Within r2SCAN+rVV10, the etch step (*Ge)3GeH + HCl(g) → (*Ge)2GeHCl + *GeH (HCl breaking the Ge-Ge back bond) on H-covered Ge(111) with one adatom bound to each topmost Ge (1.25 nm² surface cell) is found to have a Ge–Cl distance of the newly created bond at the product geometry of 2.20 angstrom and a Ge–H distance of the newly created bond at the product geometry of 1.53 angstrom.